Calculated properties

When an In atom (bonded to 4 O; 3.99 Å from the defect) at an O vacancy holding one H (charge +1; as H on metal; the missing O was bonded to 4 In; nearest metals In at 1.9 Å, In at 2.2 Å, In at 2.3 Å, In at 2.5 Å and In at 3.7 Å) in amorphous In2O3 is calculated with r2SCAN meta-GGA (remark: such values missed their lab check, which had only other elements; a learned potential made the glass), the ¹¹⁵In quadrupolar coupling constant C_Q is 102 MHz and the quadrupolar asymmetry parameter η_Q is 0.56.
We ran r²SCAN+rVV10 on SiI₄ on clean Si(100)-p(2×2) with buckled dimers (molecular adsorbate, areal density 0.85 nm⁻²) (remark: this method missed its lab check; at best metastable, as a reacted form is lower in r2SCAN+rVV10) and found that its adsorption energy, negative when adsorption is favourable is -0.85 eV.
When the reaction CuI* + H* → Cu* + HI* on Al-terminated θ-CuAl2(001) is calculated with rev-vdW-DF2 (remark: this method missed its lab check; a lower path, on which other bonds change too, may exist; only an estimate, as no saddle converged), the transition-state energy relative to the separately adsorbed reactants is 1.81 eV.
When In1 Mg1 Y1 (space group P6̄2m) (r²SCAN geometry) is calculated with LAK, the ρ₀λ product along a (constant mean free path approximation) is 127 ×10⁻¹⁶ Ω m², the ρ₀λ product along c (constant mean free path approximation) is 44.6 ×10⁻¹⁶ Ω m² and the resistivity scaling figure of merit ρλ (constant-λ approximation, from orientation-averaged σ) is 78.6 ×10⁻¹⁶ Ω m².
When silicon replacing phosphorus (Si_{P}) in zinc-blende boron phosphide (space group F4̄3m) (q = -1, defect density 1×10²⁰ cm⁻³, without phonon-carrier scattering) is calculated with PBEsol (partly with r²SCAN force constants) + T-matrix and Boltzmann transport (remark: the same calculation in r2SCAN missed its lab check on dopants that give free carriers; the change in the bonds probably reaches beyond the atoms calculated), the avg. phonon-defect scattering rate (ΔM only, f = 1.5 THz) is 0.00033 ns⁻¹, the avg. phonon-defect scattering rate (ΔM only, f = 2 THz) is 0.0011 ns⁻¹, the avg. phonon-defect scattering rate (ΔM only, f = 3 THz) is 0.0058 ns⁻¹, the avg. phonon-defect scattering rate (ΔM only, f = 4 THz) is 0.021 ns⁻¹, the avg. phonon-defect scattering rate (ΔM only, f = 6 THz) is 0.18 ns⁻¹ and the avg. phonon-defect scattering rate (ΔM only, f = 8 THz) is 0.91 ns⁻¹.
We ran HSE06 hybrid DFT on zinc replacing silicon (Zn_{Si}) in alpha-silicon nitride (space group P31c) (6c Wyckoff site, 4 N neighbors, mean distance 1.73 Å) and found that its photoluminescence linewidth at 300 K for recombination of a conduction-band electron with the defect in charge state -1 is 0.68 eV.
We ran HSE06//r²SCAN+rVV10 on amorphous HfO₂ with F (rearranged, 5.0 O replaced per nm², 2 F added per O removed) (A = 1.20 nm² per surface cell) (remark: a rebuilt layer, which a real surface needn't reach; one patch of a glass that a learned potential made) and found that its ΔE_vac vs. the unmodified surface (referenced to the potential deep in the slab) is 0.82 eV.
When an O atom (bonded to 2 In and 2 Zn; to 2 In and 1 Zn without the defect; 3.33 Å from the defect) at interstitial H (charge -1; as a hydroxyl; nearest metals Zn at 2.2 Å, Zn at 2.4 Å, In at 2.6 Å, In at 2.6 Å and In at 2.7 Å) in amorphous InZnO_x (In/Zn = 1/1) is calculated with r2SCAN meta-GGA (remark: not checked against measurements; a learned potential made the glass; metals trap two of the electrons, and in HSE06 such forms are almost never as stable as charge +1; includes a lasting rearrangement of the glass; without the cell's charged background, about 0.2 eV higher per unit of positive charge; with the core hole its sign may differ), the O 1s XPS binding energy shift (initial-state approximation) referenced to the mean of all O sites in the defect-free film is -0.75 eV and the initial-state O 1s core-level binding energy shift relative to the same atom in the defect-free structure is -0.22 eV.
We ran RPBE on N at the Ir(111)/TiN(111) coincidence interface with Ti-terminated TiN (one solute atom per 1.02 nm², with TiN strained 0.8% and 0.8% to fit a 16:13 surface-cell match at 13.9° rotation) (remark: the same calculation in r2SCAN missed its lab check; an idealized interface, with no sites tried inside the TiN; the conductor would break within itself first) and found that its Rice-Wang change in work of separation per solute atom, solute on the Ir fracture surface (negative if embrittling) is -0.67 eV.
We ran optB88-vdW//rev-vdW-DF2 on SiBr₄* on Si-terminated Mo₃Si(110) (remark: the same calculation in rev-vdW-DF2 missed its lab check) and found that its surface binding energy of the adsorbate, E_b (negative if bound) is -0.73 eV and its formation energy taking HBr(g), SiH₄(g) and H₂(g) as reference states is -3.81 eV.
When yttrium replacing carbon (Y_{C}) in beta-silicon carbide (1E20 defects/cm3 of charge +3, Y relaxes away from the ideal site, phonon scattering by carriers not included) is calculated with PBEsol (partly with r²SCAN force constants) + T-matrix and Boltzmann transport (remark: the same calculation in r2SCAN missed its lab check on dopants that give free carriers; may not be converged in the phonon mesh; from a small supercell, whose images affect the defect strongly), the lattice thermal conductivity at 300 K with defect scattering from the mass difference only is 201 W/mK.
We ran PBEsol + Landauer transport on an asymmetric 39° GB with boundary planes (2 1̄ 2) and (3 7̄ 14) in MoSi₂ with the C11b structure (remark: the same calculation in r2SCAN missed its lab check on pure metals' clean boundaries; a lower structure may exist; a form of nearly equal energy has another resistance; sensitive to the cell, as the crystal has few channels) and found that its area-normalized resistance is 19.1 fΩ m², its 1 − T̄ for electrons incident from the (2 1̄ 2) grain (T̄ = mean transmission probability) is 72.1 %, its 1 − T̄ for electrons incident from the (3 7̄ 14) grain (T̄ = mean transmission probability) is 74.5 % and its area-normalized Landauer conductance is 0.03827 ×10¹⁵ S/m².
When the gas-phase reaction NbMeCl4 → NbCl4 + Me is calculated with PBE0-D3(BJ) (remark: not checked against measurements), the ΔH_diss(298 K) of the bond is 159.9 kJ/mol and the ΔS(298 K, 1 bar) for the reaction is 157 J/(mol K).
When ferroelectric orthorhombic (Pca2_1) Hf₀.₅Zr₀.₅O₂(001) sandwiched between RuAl(110) electrodes under short-circuit conditions (8 cation planes thick, ordered alloy, CsCl-type RuAl strained to fit the film, abrupt single-domain model, polarization counted from cubic fluorite, polarized from bottom to top, with one O moved from the film's outermost layer into the electrode at the top interface, one per 79 Å², neutral cell, planes counted from the interface that the polarization points away from) is calculated with r²SCAN+rVV10 (remark: not checked against measurements), the energy shift of the bands in cation layer 7 upon defect formation (E_F set to zero) is -0.09 eV and the energy shift of the bands in cation layer 8 upon defect formation (E_F set to zero) is 0.01 eV.
We ran transition-state theory on HSE06-D3(BJ)//r²SCAN+rVV10 on MoO2Cl2 adsorbed on a full inhibitor layer of hexamethyldisilazane (bound by SiMe3(NHSiMe3) + H* → SiC3H9* + SiC3H11N; 2.7 per nm²) on amorphous Al₂O₃ surface with an OH density of 7.2 nm⁻² (10 Pa gas pressure, 1.11 nm² cell) (remark: not checked against measurements; one patch of a glass that a learned potential made; the slab has a lower form; with estimated vibrations) and found that its lg θ_eq for molecular adsorption at 400 °C, with no reactions considered is -9.1.
When an O atom (bonded to 3 Ga; 3.43 Å from the defect) at an O vacancy holding one H (charge +1; as H on metal; the missing O was bonded to 2 In, 1 Ga and 1 Zn; nearest metals In at 2.1 Å, Zn at 2.2 Å, In at 2.2 Å, Ga at 2.5 Å and Zn at 3.0 Å) in amorphous oxide with a metal composition of In:Ga:Zn = 2:1:1 is calculated with HSE06 on r²SCAN geometries (remark: such values missed their lab check; a learned potential made the glass), the ¹⁷O QCC (C_Q) is 5.25 MHz.